{"formula": "Ca2Cu5Si3", "sg": "No. 72", "xc": "r²SCAN", "cell volume per atom [Å³ per atom]": 16.0}
{"formula": "K2CuTaS4", "sg": "Fddd", "xc": "r2SCAN+rVV10", "cell volume per atom [Å³ per atom]": 25.6}
{"formula": "Ag5In2F12", "sg": "C2/m", "xc": "r²SCAN", "cell volume per atom [Å³ per atom]": 13.9}
{"formula": "RbYCu2Sb2", "sg": "P-3m1", "xc": "r2SCAN+rVV10", "cell volume per atom [Å³ per atom]": 26.2}
{"formula": "ZrCo12B6", "sg": "No. 166", "xc": "r²SCAN", "cell volume per atom [Å³ per atom]": 9.5}
{"formula": "CuInIBr3", "sg": "P1", "xc": "r2SCAN+rVV10", "cell volume per atom [Å³ per atom]": 31.8}
{"formula": "LaCuAl3", "sg": "No. 119", "xc": "r²SCAN", "cell volume per atom [Å³ per atom]": 19.9}
{"formula": "Cu2MgSe2", "sg": "No. 166", "xc": "r²SCAN", "cell volume per atom [Å³ per atom]": 18.0}